Compound	Symmetry	Method	Electronic DOS at the Fermi energy [per eV per atom]
Zr3Ni8Al	R3m	r2SCAN meta-GGA	0.70
Ag2In8Ga3	Cmmm	r2SCAN meta-GGA	0.43
CuZn3	P63/mmc	r2SCAN meta-GGA	0.20
PdSn	P63/mmc	r2SCAN meta-GGA	0.45
Fe2Pd8Au	C2/m	r2SCAN meta-GGA	0.62
Ca3Mg2Ag4	C2/m	r2SCAN meta-GGA	0.51
Mg6CuGa	I4/mmm	r2SCAN meta-GGA	0.34
CoCr3Te8	C2/m	r2SCAN+rVV10	0.48